Computed values

Q: What does LAK on r2SCAN geometries give for an In atom (bonded to 6 O; 3.99 Å from the defect) at an O vacancy holding one H (charge -1; as H on metal; the missing O was bonded to 3 In and 1 Zn; nearest metals In at 1.8 Å, In at 2.3 Å, Zn at 2.7 Å, In at 3.7 Å and In at 3.8 Å) in amorphous In-Zn mixed oxide with a molar In-to-Zn ratio of 2:1 (remark: such values missed their lab check, which had only other elements; a learned potential made the glass; it may ionize in a larger cell; metals trap two of the electrons, and in HSE06 such forms are almost never as stable as charge +1)?
A: The quadrupole coupling C_Q of ¹¹⁵In is 193 MHz.

Q: What does PBEsol give for interstitial B in Si2N2O (space group Cmc21) (in the lowest form on its migration path) (remark: a rival form or path lies close; not checked against measurements)?
A: The relaxation volume (charge +3, Fermi level at the valence band top) is -8.7 Å³ and the relaxation volume (charge +3, Fermi level at the conduction band bottom) is 22.5 Å³.

Task: estimate the PBEsol result for the solute Mn on the (0001) surface of Ru (space group P63/mmc) (unreconstructed, with the A step (close-packed, with a square microfacet), on the vicinal (01-19) surface with terraces 10.5 Å wide on average, between A and B steps in turn, one Mn per 8.1 Å of step, with Mn in place of a top-layer Ru atom in the terrace's middle).
Answer: magnetic moment of Mn 3.1 μB

Task: estimate the r2SCAN+rVV10 result for the reaction SiH2* → SiH* + H* (decomposition of an adsorbed fragment; the group's H moves to a surface Ge atom that is bonded to its site) bridging neighbouring atoms of two dimers in one row (Ge and Ge) on otherwise clean Ge(001)-2x1 strained in plane by −3.0% (2.41 nm² cell).
Answer: zero-point correction to the activation barrier -0.09 eV

Task: estimate the HSE06 (partly with r2SCAN force constants) + T-matrix and Boltzmann transport result for the Sb_Zn defect in ZnInGaO4 (space group R3m, rhombohedral) (ordered model, charge +1, no free-carrier scattering, 1e20 defects/cm³) (remark: the same calculation in r2SCAN missed its lab check on dopants that give free carriers; the real, disordered material conducts heat much less well).
Answer: mean phonon-defect scattering rate from the mass change alone (1.5 THz) 0.52 ns⁻¹

Task: estimate the harmonic transition-state theory on RPBE//rev-vdW-DF2 result for SiClCH2CHCH2* → SiCH2CHCH2* + Cl* on Co/Si-terminated CoSi2(110).
Answer: log10 of the backward rate constant in s⁻¹ (300 °C, per site at unit coverages) 9.2

Task: estimate the PBEsol result for the band of the antisymmetric C-H stretch of CH3 bonded to Si (6 modes per cell) at the reacting site before the step O-SiMe3* + SiH(NMe2)3 → O-SiH(NMe2)2* + SiMe3(NMe2) (earlier: SiMe3(NMe2) binds at O-H and loses NMe2 as HNMe2) on OH-terminated α-cristobalite SiO2(101) with 4.9 single Si-OH groups per nm² (1.6 nm² cell) (remark: such values missed their lab check in r2SCAN+rVV10).
Answer: harmonic wavenumber (intensity-weighted mean) 3036 cm-1

Q: What does B3LYP-D4/C-PCM give for the second intermediate in the aqueous cleavage of the Si-N bond of Si(NH2)3-NHBH2 (a cluster model of SiBN) by water (helped by H3PO4) (3 further explicit waters, etchant at 1 mol/L, associative path; at this point: adduct)?
A: The Si-N distance (bond to the leaving group) is 1.762 Å, the Si-O distance (new bond) is 1.652 Å and the angle between the new bond and the bond to the leaving group is 117 degrees.